First-principles data

At the r²SCAN level, BaCaPt2Sn2 [P-3m1] shows a color coordinate L* of 74, a CIELAB a* (+ red, − green) of -2, a b* of -3 and a C* (CIELAB color) of 3.
At the r2SCAN+U+rVV10 level, C4H14N2O10Te2V2 [P-1] shows an elastic shear modulus of 11.7 GPa, a Young's modulus of elasticity of 30.6 GPa, a lateral contraction ratio ν of 0.31, a density of 3.07 g/cc, a K of 23.9 GPa and a universal anisotropy index (5G_V/GR + KV/KR − 6) of 2.5.
At the r²SCAN level, CsTlBeF4 [P21/m] shows a hole effective mass along [100] of 1.4 m₀ and an effective mass of holes in the b direction of 2.7 m₀.
According to r²SCAN, MgHfZr2N [P4/mmm] has a real part of the dielectric function at 633 nm of 1.6 and an ε2 at 633 nm of 18.